When Li₄NiCuGa₂ (No. 115) is calculated with r2SCAN, the Ni 3d PDOS at EF (states/eV/Ni atom) is 0.69, the Cu 3d PDOS at EF (states/eV/Cu atom) is 0.11, the Ga 4s PDOS at EF (states/eV/Ga atom) is 0.053 and the Ga 4p PDOS at EF (states/eV/Ga atom) is 0.72. When ZnAuTe₂ (No. 122) is calculated with r2SCAN+rVV10, the Zn 3d PDOS at EF (states/eV/Zn atom) is 0.023, the Au 5d PDOS at EF (states/eV/Au atom) is 0.50, the Te 5s PDOS at EF (states/eV/Te atom) is 0.010 and the Te 5p PDOS at EF (states/eV/Te atom) is 0.96.